Calculated properties

interstitial C near the interface of amorphous HfO2 on amorphous InGaZn4O7, 6.0 Å into the amorphous InGaZn4O7 from interface 2, bonded to 3 O at charge +4 by TASK (remark: one site in one model; shallow levels aren't counted; includes a wider rearrangement of the stack) → stable charge across the gap of amorphous InGaZn4O7 4 e